Simulation summary

ordered Sr2AgHg0.5Cd1.5V3O12 in C2/c by HSE06 => calculated band gap 3.68 eV